Simulation summary

r2SCAN meta-GGA run on Sn2SbSe [R-3m, No. 166] finished: formation energy = -0.13 eV atom⁻¹
r2SCAN+rVV10 run on BiRhS [P2_13, No. 198] finished: formation energy = -0.52 eV atom⁻¹
r2SCAN meta-GGA run on post-perovskite NaNiF3 finished: formation energy = -2.58 eV atom⁻¹
HSE06 hybrid DFT run on wurtzite-derived Zn2PN3 finished: formation energy = -0.47 eV atom⁻¹
r2SCAN meta-GGA run on Ru2HfGa [Fm-3m, No. 225] finished: formation energy = -0.64 eV atom⁻¹
r2SCAN meta-GGA run on ZnGa2ZrN4 [Pc, No. 7] finished: formation energy = -0.82 eV atom⁻¹
r2SCAN meta-GGA run on CaAg2Sc2V2SiO12 [I4_1/acd, No. 142] finished: formation energy = -2.73 eV atom⁻¹
r2SCAN meta-GGA run on V2Mn5Co2Al3 [Immm, No. 71] finished: formation energy = -0.33 eV atom⁻¹
r2SCAN+rVV10 run on Ge2SiAs3 [C2/m, No. 12] finished: formation energy = -0.07 eV atom⁻¹
r2SCAN+rVV10 run on CoWTe4 [P6_3/mmc, No. 194] finished: formation energy = -0.10 eV atom⁻¹
r2SCAN meta-GGA run on Y2Ge2O7 [C2/m, No. 12] finished: formation energy = -2.83 eV atom⁻¹
r2SCAN+rVV10 run on Hg2GeS2 [P-4m2, No. 115] finished: formation energy = -0.18 eV atom⁻¹
r2SCAN+rVV10 run on layered LiNbO2 finished: formation energy = -2.67 eV atom⁻¹
r2SCAN meta-GGA run on Lu5Pb3Ge [Cmc2_1, No. 36] finished: formation energy = -0.66 eV atom⁻¹
r2SCAN meta-GGA run on BaZn2O3 [Immm, No. 71] finished: formation energy = -2.03 eV atom⁻¹
r2SCAN+U+rVV10 run on V2Te2O7F2 [P-1, No. 2] finished: formation energy = -1.99 eV atom⁻¹
HSE06 hybrid DFT run on ZrSnTe3 [Fddd, No. 70] finished: formation energy = -0.72 eV atom⁻¹
r2SCAN meta-GGA run on BaTiSi2O7 [P4bm, No. 100] finished: formation energy = -3.22 eV atom⁻¹
r2SCAN meta-GGA run on UMgAsN [P4/nmm, No. 129] finished: formation energy = -1.20 eV atom⁻¹
HSE06 hybrid DFT run on PbZnO2 [Ima2, No. 46] finished: formation energy = -1.23 eV atom⁻¹
r2SCAN+rVV10 run on IrSn2 [Fm-3m, No. 225] finished: formation energy = -0.32 eV atom⁻¹
r2SCAN+rVV10 run on AgGaSi2P4 [I-42m] finished: formation energy = -0.20 eV atom⁻¹
HSE06+D3 run on NbTcS4 [Pm, No. 6] finished: formation energy = -1.06 eV atom⁻¹
HSE06 hybrid DFT run on Ca2Ga2O5 [Ima2, No. 46] finished: formation energy = -2.46 eV atom⁻¹
r2SCAN meta-GGA run on Na3GaVO4 [P3m1] finished: formation energy = -1.93 eV atom⁻¹
r2SCAN+U run on Ti5B12O26 [C2, No. 5] finished: formation energy = -2.77 eV atom⁻¹
r2SCAN meta-GGA run on La4Mg [I4/mmm, No. 139] finished: formation energy = -0.07 eV atom⁻¹
r2SCAN meta-GGA run on Zr3Ta2Sn3 [P6_3/mcm, No. 193] finished: formation energy = -0.42 eV atom⁻¹
HSE06 hybrid DFT run on Al4GeSiAs4 [Pmn2_1, No. 31] finished: formation energy = -0.46 eV atom⁻¹
r2SCANh run on BaTaO2N [Pmc2_1, No. 26] finished: formation energy = -2.67 eV atom⁻¹
HSE06 hybrid DFT run on GaAl3N4 [P3m1, No. 156] finished: formation energy = -1.27 eV atom⁻¹
r2SCAN+U run on CuAmO2 [P63/mmc] finished: formation energy = -2.26 eV atom⁻¹